TiPbF6 (Fm-3m) by vdW-DF-cx -> bulk modulus B 55 GPa
CsHO (Cmc21), -3% biaxial strain in the (001) plane by LDA (remark: without LO-TO splitting) -> top zone-centre optical mode 2908 cm^-1
C2BrNO (P-1) by rVV10 -> lowest zone-center optical phonon frequency (negative if imaginary) 38.57 cm^-1
IrRh2V (P4/mmm) by OFR2 -> formation enthalpy -0.4 eV/atom
Al3PtTi2 (Cmmm) by PBEsol -> elastic Debye temperature θD 451.0 K
ZrMoP (P-62m) by AM05 -> V/N 16 Å3/atom
PdTeO3 (P2_1/m), +1% (001) biaxial strain, out-of-plane dimension fixed by rVV10 -> ΔE vs. the undeformed cell 0.869 meV/atom, avg. in-plane stress (+ = tension) 0.857 GPa
Cu3YSi2 (Cmmm) by HSE06 -> formation enthalpy -0.4 eV/atom